Computed values

HSE06 hybrid DFT predicts that the (10-10) facet of Cr1 N1 Ta1 in P31m, #157 (slab thickness = 17.5 Å) has a calculated band gap of 0.00 eV. MVS gives the (110) facet of Cr2 V1 W1 in Fm-3m, #225 (slab thickness = 6.2 Å) a calculated band gap of 0.00 eV.